DFT results

Formula, Space group, Theory, ΔH_f [eV atom⁻¹]
CuRu2O4, Fd-3m, r2SCAN meta-GGA, -0.89
Zr7N6H2, P63/mmc, r2SCAN meta-GGA, -1.68